First-principles data

MoSe2, 2D sheet, two layers, parallel, Se over Se; DFT-r2SCAN; ionization potential (IP): 5.47 eV
ordered Hf0.5Zr0.5V2 [F-43m, #216], 1 + 1 superlattice; SCAN; DOS near E_F (about ±0.4 eV): 1.942 states/eV per atom
Ca4AsPO [I4mm, #107], 3 + 3 superlattice; DFT-PBEsol; calculated density: 3.087 g/cc; avg. NN distance r_NN: 2.530 Å; a: 4.483 Å; cell length c: 45.32 Å; mean bond length at the P site for 9-fold coordination: 3.087 Å; mean bond length at the As site for 9-fold coordination: 3.120 Å
WSe2, sheet, two layers, turned 180°, Se over Se; rev-vdW-DF2; electron affinity (EA): 3.84 eV